Calculated properties

CaCu5-type LaCo5, +1% uniaxial deformation along [1-100], cell otherwise fixed | PBEsol | mean nearest-neighbour (NN) spacing: 2.503 Å | smallest first-neighbour distance of cobalt: 2.426 Å | maximum first-shell bond length around cobalt: 2.491 Å
PbCdSeTe (R3m, no. 160), +1.6% uniaxial deformation along [0001], cell otherwise fixed | r²SCAN | mean nearest-neighbour (NN) spacing: 3.000 Å
MnFeNi6 (P4/mmm, no. 123), +1.5% biaxial strain in (100), no Poisson relaxation | PBEsol | mean nearest-neighbour (NN) spacing: 2.477 Å | smallest first-neighbour distance of iron: 2.472 Å | maximum first-shell bond length around iron: 2.493 Å
NiAgCu2 (P21/m, no. 11), -3% biaxial strain in (010), no Poisson relaxation | PBEsol | mean nearest-neighbour (NN) spacing: 2.450 Å | smallest first-neighbour distance of silver: 2.565 Å | maximum first-shell bond length around silver: 2.639 Å
Pt2GeNi (Pmn21, no. 31), in the unit cell of Pt2GeSi | PBE | mean nearest-neighbour (NN) spacing: 2.530 Å | average nearest-neighbor distance at the 6-coordinate Ni site: 2.603 Å
cubic niobium nitride, in the unit cell of ZrN | PBE | mean nearest-neighbour (NN) spacing: 2.298 Å | average nearest-neighbor distance at the 6-coordinate Nb site: 2.298 Å
Cu5Zn (P-3m1), +2.4% biaxial strain in the (11-20) plane, other dimensions held | PBEsol | mean nearest-neighbour (NN) spacing: 2.552 Å | smallest first-neighbour distance of zinc: 2.552 Å | maximum first-shell bond length around zinc: 2.659 Å
PtBi (platinum monobismuthide) (P63/mmc, no. 194), in the unit cell of PtSn | PBEsol | mean nearest-neighbour (NN) spacing: 2.731 Å | average nearest-neighbor distance at the 6-coordinate Bi site: 2.743 Å
ScY (P-6m2), on the lattice of DyY | LDA | mean nearest-neighbour (NN) spacing: 3.406 Å | average nearest-neighbor distance at the 12-coordinate Sc site: 3.442 Å
SnC3O8 (C2, no. 5), in the unit cell of GeC3O8 | r²SCAN | mean nearest-neighbour (NN) spacing: 1.413 Å | average nearest-neighbor distance at the 4-coordinate Sn site: 1.973 Å
SnSSe (P63mc, no. 186), in the unit cell of WSSe | PBE+D3(BJ) | mean nearest-neighbour (NN) spacing: 2.638 Å | average nearest-neighbor distance at the 6-coordinate Sn site: 2.685 Å
HfSnO4 (Cmmm), -1.5% uniaxial strain along [010], other dimensions held | PBE | mean nearest-neighbour (NN) spacing: 2.080 Å | smallest first-neighbour distance of oxygen: 2.074 Å | maximum first-shell bond length around oxygen: 2.097 Å
PdPt2 (P63/mmc, no. 194), in the unit cell of PdNi2 | PBEsol | mean nearest-neighbour (NN) spacing: 2.412 Å | average first-shell bond length around the Pt site: 2.614 Å
K2TiCl6 (Fm-3m), on the lattice of Rb2TiCl6 | PBE | mean nearest-neighbour (NN) spacing: 2.643 Å | average nearest-neighbor distance at the 12-coordinate K site: 3.622 Å
In2GaAs3 (Imm2, no. 44), in the unit cell of In2GaP3 | PBE | mean nearest-neighbour (NN) spacing: 2.457 Å | average nearest-neighbor distance at the 4-coordinate As site: 2.517 Å
Au3InBi4 (P-3m1, no. 164), in the unit cell of Au3InSn4 | PBEsol | mean nearest-neighbour (NN) spacing: 2.858 Å | average first-shell bond length around the Bi site: 3.003 Å